DFT results

Crystal	Symmetry	Case	Theory	Remark	Result
BaCu3O4	Cmmm, No. 65	-	r2SCAN+U	-	density 5.44 g/cm³; energy above competing phases 9 meV/atom
Zr3AlO	Cmcm, No. 63	-	r2SCAN+rVV10	-	volume 17.1 Å³ per atom
SrSeO4	P21/c	(011) surface	r2SCAN	-	surface energy 0.37 J/m²
AgZn2Al	Pmm2, No. 25	(101) surface plane	r2SCAN	-	adsorption energy of whole NH3 in r2SCAN -0.81 eV
Sr2AgScO4	P4/mmm, No. 123	(201) surface plane	r2SCAN	may be polar	surface energy 0.92 J/m²
InNb3O9	Cc, No. 9	-	HSE06	-	calculated band gap 3.73 eV
TlAuBr4	C2/c, No. 15	-	r2SCAN+rVV10	-	shear modulus 6 GPa; Young's modulus 16 GPa
HfZrW4	F-43m	-	r2SCAN	-	shear modulus 97 GPa; Young's modulus 255 GPa
rutile HfO2	P42/mnm	(110) surface	r2SCAN	-	ionization potential 7.48 eV
Sr2NbO4	I4/mmm, No. 139	-	r2SCAN	-	elongation of the equilibrium shape 1.04; flatness of the equilibrium shape 1; mean surface energy of the equilibrium shape 0.897 J/m²; formation energy of a 5 nm particle -2.935 eV per atom
Ca8TiSn15O40	Cm, No. 8	-	HSE06	-	calculated band gap 3.47 eV
ScB4	P4/mbm, No. 127	-	r2SCAN+rVV10	-	energy of formation -0.53 eV per atom